Simulation summary

Calculations on perovskite-structured CaHfO3 ((111) film, 0% epitaxial strain, P21/c structure, pseudocubic cell with a ≤ b ≤ c) with GGA-PBEsol (remark: not checked against measurements) yield a cell length a of 3.956 angstrom, a b lattice parameter of 3.998 angstrom, a lattice parameter c of 3.998 angstrom, a volume per f.u. of 63.21 Å3, a mean octahedron–anion–octahedron bond angle of 146.1 deg and a largest deviation of α, β or γ from 90° of 0.7 deg.

Calculations on a (110) rs-MgO/rs-BeO SL (1/1 periodicity in cation planes, mechanically free, P21 space group, pseudocubic axes chosen so that a ≤ b) with r2SCAN+rVV10 (remark: not checked against measurements; the rock-salt cell is probably only metastable) yield a cell length a of 4.211 angstrom, a b lattice parameter of 4.217 angstrom, a lattice parameter c of 4.076 angstrom, a volume per f.u. of 18.08 Å3 and a largest deviation of α, β or γ from 90° of 2.4 deg.

Calculations on Ga0.75Sc0.25N, layered hexagonal, buckling suppressed by constraint, B dopant on 4.17% of cation sites (stress-free, Ga34Sc12B2N48 SQS supercell, one configuration) with r2SCAN+rVV10 (remark: not checked against measurements) yield an a-axis lattice parameter of 3.362 angstrom and a lattice constant c of 4.678 angstrom.

With HSE, we obtain for magnesium- and tin-codoped wurtzite GaN, with 25% and 25% of cation sites occupied, respectively (stress-free, Ga24Mg12Sn12N48 SQS supercell, one configuration) (remark: not checked against measurements) an a-axis lattice parameter of 3.306 angstrom and a lattice constant c of 5.317 angstrom.

Calculations on calcium- and zirconium-codoped wurtzite AlN, with 16.7% and 16.7% of cation sites occupied, respectively ((0001)-oriented film at 0% biaxial strain, single Al32Ca8Zr8N48 special quasirandom structure) with r²SCAN (remark: not checked against measurements) yield an a-axis lattice parameter of 3.310 angstrom and a lattice constant c of 5.161 angstrom.

Calculations on cerium-doped Hf0.5Zr0.5O2 in the polar Pca2_1 phase, Ce on 25% of cation sites (stress-free, Hf12Zr12Ce8O64 SQS supercell, one configuration) with r²SCAN yield an a-axis lattice parameter of 5.336 angstrom, a unit-cell parameter b of 5.167 angstrom and a lattice constant c of 5.191 angstrom.

Calculations on polar Pca2₁ ZrO2 containing Gd on 12.5% of cation sites together with compensating O-site vacancies on 3.12% of O sites ((111)-oriented film at 0% biaxial strain, single Zr28Gd4O62 special quasirandom structure) with GGA-PBEsol (remark: not checked against measurements; a more distorted form of the stress-free polar phase is lower) yield an a-axis lattice parameter of 5.274 angstrom, a unit-cell parameter b of 5.104 angstrom and a lattice constant c of 5.160 angstrom.

Calculations on germanium-doped ZrO2 in the polar Pca2_1 phase, Ge on 6.25% of cation sites ((001)-oriented film at -3% biaxial strain, single Zr30Ge2O64 special quasirandom structure) with DFT-LDA (remark: not checked against measurements) yield an a-axis lattice parameter of 5.071 angstrom, a unit-cell parameter b of 4.848 angstrom and a lattice constant c of 5.127 angstrom.

Calculations on ZrMoSi (Pnma) (axes b < a < c) with r²SCAN yield an a-axis length of 6.979 angstrom, a b-axis lattice constant of 3.526 angstrom and a lattice parameter c of 8.218 angstrom.

Calculations on ScCu2Si2 (I4/mmm) with GGA-PBEsol yield an a-axis length of 3.7751 angstrom and a lattice parameter c of 9.998 angstrom.

With r2SCAN+rVV10, we obtain for perovskite-structured CaZrO3 ((110) film, 0% epitaxial strain, P-1 structure, pseudocubic cell with a ≤ b) (remark: not checked against measurements) a cell length a of 3.995 angstrom, a b lattice parameter of 4.004 angstrom, a lattice parameter c of 3.999 angstrom, a volume per f.u. of 63.95 Å3, a mean octahedron–anion–octahedron bond angle of 145.0 deg and a largest deviation of α, β or γ from 90° of 1.0 deg.

Calculations on wurtzite ZnO with Be on 4.17% of the cation sites (stress-free, one quasi-random Zn46Be2O48 cell) with r²SCAN (remark: not checked against measurements) yield an a-axis lattice parameter of 3.211 angstrom and a lattice constant c of 5.177 angstrom.

With r2SCAN+rVV10, we obtain for anatase TiO2 with 5 Zr for Ti in 8 formula units (one quasi-random cell, stress-free, space group P2, the ideal anatase cell's axes a ≤ b) (remark: not checked against measurements) a cell length a of 3.916 angstrom, a b lattice parameter of 3.916 angstrom, a lattice parameter c of 10.291 angstrom, a volume per f.u. of 39.46 Å3 and a largest deviation of α, β or γ from 90° of 0.3 deg.

With r²SCAN, we obtain for NaCl-type Al0.67Sc0.33N with La substituting 8.33% of the cations (stress-free, Al28Sc16La4N48 SQS supercell, one configuration) (remark: not checked against measurements) an a-axis lattice parameter of 4.410 angstrom.

Calculations on polar Pca2₁ Hf0.5Zr0.5O2 containing Zn on 6.25% of cation sites together with compensating O-site vacancies on 3.12% of O sites (stress-free, Hf15Zr15Zn2O62 SQS supercell, one configuration) with r2SCAN+rVV10 (remark: not checked against measurements) yield an a-axis lattice parameter of 5.225 angstrom, a unit-cell parameter b of 5.044 angstrom and a lattice constant c of 5.079 angstrom.

With GGA-PBEsol, we obtain for polar orthorhombic (Pca21) ZrO2 ((111) film at 0% biaxial strain) (remark: not checked against measurements) an a-axis lattice parameter of 5.257 angstrom, a unit-cell parameter b of 5.050 angstrom and a lattice constant c of 5.070 angstrom.